Calculations on Ti6PtAlN2 (space group Fm-3m) with r2SCAN meta-GGA yield a computed energy band gap of 0.00 eV.
Calculations on MgHfN2 (space group I41/amd) with r2SCAN meta-GGA yield an ion-clamped dielectric constant (r²SCAN) of 7.44.
Calculations on monoclinic BaFe$_2$O$_5$Sr (space group C2) with HSE06 hybrid DFT yield a computed energy band gap of 4.24 eV.
With r²SCAN+rVV10, we obtain for cubic tin tetraiodide (space group P$\bar{4}$3m) a ρ of 4.62 g/cc, an energy relative to competing phases of 31 meV atom⁻¹ and an E$_{coh}$ per atom of 2.23 eV/atom. When SnI4 (Pa-3) is measured, the cohesive energy is 1.91 eV per atom (heats of formation). When SnI4 (cubic, Pa-3) is measured, the density is 4.473 g/cm³ (273 K).
With r²SCAN+U, we obtain for Li5V3O8 (space group C2/m) a highest magnetic moment on any atom of 1.32 Bohr magnetons, a J$_s$ of 0.00 T and a min(E$_{non}$-FM) − E$_{FM}$ of -16 meV per magnetic atom.
With r²SCAN0, we obtain for AlBO3 (space group P21/c) a computed direct band gap of 9.90 eV, a ρ of 3.77 g/cc and an energy relative to competing phases of 35 meV atom⁻¹.
Calculations on Rb2TlVO4 (space group Imm2) with HSE06 hybrid DFT yield a computed direct band gap of 4.68 eV.
With r²SCAN+U, we obtain for NiTcO3 (space group R3c) a highest magnetic moment on any atom of 1.65 Bohr magnetons, a J$_s$ of 0.00 T and a min(E$_{non}$-FM) − E$_{FM}$ of -116.2 meV per magnetic atom.
Calculations on cubic In$_4$Ni$_3$Sc$_3$ (space group Im$\bar{3}$m) with r2SCAN meta-GGA yield a net spin moment of 0.00 μ_B/atom.
With r2SCAN meta-GGA, we obtain for Sc3Mg3NiSi2 (space group P-62m) an enthalpy of formation of -0.51 eV/atom.
With r²SCAN+rVV10, we obtain for tetragonal I$_2$Pt$_2$Se (space group I$\bar{4}$m2) a ρ of 8.61 g/cc and an E$_{coh}$ per atom of 3.75 eV/atom.
Calculations on hexagonal Os$_3$ReY$_2$ (space group P6$_3$/mmc) with GGA-PBE yield a bulk modulus K of 210 GPa.
Calculations on KN2 (space group I4/mmm) with r2SCAN meta-GGA (remark: the magnetic order is undecided) yield a highest magnetic moment on any atom of 0.08 Bohr magnetons, a J$_s$ of 0.12 T, a magnitude of the spin polarisation P at the Fermi energy of 40 % and a min(E$_{non}$-FM) − E$_{FM}$ of 2.1 meV per magnetic atom.
Calculations on cubic lithium sulphide with r2SCAN meta-GGA yield an enthalpy of formation of -1.51 eV/atom. Experiment gives Li2S (Fm-3m) a formation enthalpy of -441.4 kJ/mol (298.15 K).
Calculations on monoclinic sodium aluminium hydride (space group P2$_1$/c) with HSE06 hybrid DFT yield a computed direct band gap of 5.13 eV, a ρ of 1.48 g/cc and an energy relative to competing phases of 25 meV atom⁻¹. In experiments on NaAlH4 (tetragonal, I41/a), the density is 1.28 g/cm³.
With r²SCAN+rVV10, we obtain for cubic CTh$_8$ (space group Fm$\bar{3}$m) a ρ of 11.87 g/cc, an energy relative to competing phases of 44 meV atom⁻¹, an E$_{coh}$ per atom of 6.56 eV/atom and a total density of states (TDOS) at E$_F$ of 1.06 per eV per atom.